First-principles data

| crystal | system | theory | remark | result |
|---|---|---|---|---|
| ionizing electron–Mo(NH₂)₃ collision producing Mo(NH₂)₂ + NH₂⁺ + 2e in the gas phase | - | r2SCAN-D4//ωB97X-D3(BJ) | not checked against measurements | thermochemical threshold energy at 0 K 14.54 eV |
| hydroxylated m-ZrO₂(-111) with 4.5 × 10¹⁴ bridging OH/cm² | reaction C6H11* + H2O → C6H12O + H* at a full inhibitor layer of 3-hexyne (bound by hexyne + H* → C6H11*; 3.0 per nm²), 1.33 nm² of surface per supercell | optB88-vdW//r2SCAN+rVV10 | r2SCAN+rVV10 missed its lab check on layers' densities and losses | reaction energy (from the separated reactants to the adsorbed products) -0.28 eV; reaction energy (from the separated reactants to the separated products) 0.69 eV; desorption energy of the gaseous product 0.97 eV |